Calculated properties

r²SCAN run on cubic Ca12Zn6Sn (Im-3, No. 204) finished: unscreened Drude plasma energy = 2.25 eV, lowest plasmon frequency = 10.53 eV, −Re(ε)/Im(ε) at a wavelength of 633 nm = 0.92, solar absorptivity of the opaque material = 36 %, visible light transmission (VLT) through a 10 nm film = 39 %, mean interband ε″ (800–2500 nm) = 35
r²SCAN run on monoclinic MgGa2TeO6 (C2/c, No. 15) finished: minimum gallium–oxygen bond distance d_min = 1.82 angstrom, minimum tellurium–oxygen bond distance d_min = 1.99 angstrom, minimum magnesium–oxygen bond distance d_min = 2.03 angstrom
r²SCAN run on La2Co3Ge (R-3m) finished: 5d-projected local density of states at the Fermi level per eV per lanthanum atom = 0.39, 4f-projected local density of states at the Fermi level per eV per lanthanum atom = 0.073, 3d-projected local density of states at the Fermi level per eV per cobalt atom = 0.66, 4s-projected local density of states at the Fermi level per eV per germanium atom = 0.020, 4p-projected local density of states at the Fermi level per eV per germanium atom = 0.32
r²SCAN run on tetragonal SrCaMgZn (P4mm, No. 99) finished: width of the hyperbolic frequency range = 0.00 eV, mean interband ε″ (800–2500 nm) = 23
r2SCAN shifted to the HSE06 gap run on monoclinic Na2LiGaF6 (P21/c, No. 14) finished: n(0) = 1.39, optical permittivity ε_opt = 1.94, 589 nm refractive index = 1.40, optical anisotropy Δn in the long-wavelength limit = 0.001, birefringence at 589 nm = 0.001, Abbe number V_d = 110
r²SCAN run on trigonal Cs3KZn2H8 (P-3m1, No. 164) finished: average Bader volume of Cs = 40.0 Å^3, average Bader volume of K = 21.6 Å^3, average Bader volume of Zn = 17.6 Å^3, average Bader volume of H = 14.0 Å^3
r²SCAN run on cubic Ni5Se8 (F-43m, No. 216) finished: reflectance at 450 nm = 49 %, reflectance at 550 nm = 52 %, reflectance at 633 nm = 55 %, reflectance at 650 nm = 55 %
r2SCAN+rVV10 run on In3PS3 (Pmn21) finished: minimum indium–sulfur bond distance d_min = 2.40 angstrom, minimum indium–phosphorus bond distance d_min = 2.51 angstrom
r²SCAN run on triclinic MgMo3S4 (P-1, No. 2) finished: enthalpy of formation = -1.0 eV atom⁻¹
r²SCAN run on trigonal Cs3CmSb2O6 (P-3m1, No. 164) finished: absolute local spin moment on curium including SOC = 6.25 μ_B
r²SCAN run on rhombohedral Cs2Ce(BO3)2 (R-3m, No. 166) finished: Cs 5p electron count per atom (filled states) = 5.9, cesium 5p band centre (filled states only, valence band top at zero) = -6.97 eV, Ce 5d electron count per atom (filled states) = 1.5, cerium 5d band centre (filled states only, valence band top at zero) = -3.51 eV, Ce 4f electron count per atom (filled states) = 0.9, cerium 4f band centre (filled states only, valence band top at zero) = -1.77 eV
r²SCAN run on rhombohedral Ba2Pd6CuP (R-3m, No. 166) finished: plasma frequency = 1.49 eV, v_F,rms = 3.40 ×10⁵ m/s, bulk resistivity × electron mean free path = 83.3 ×10⁻¹⁶ Ω m², minimum plasma energy ħω_p = 1.13 eV, ħω_p (max) = 1.64 eV, ρλ product along the best axis = 72.5 ×10⁻¹⁶ Ω m²